DFT results

Crystal & Space group & Method & Theoretical smallest direct gap [eV] \\
\hline
ordered CdS0.5Se0.5 & P-4m2, No. 115 & GW (G0W0 from LDA) & 1.438 \\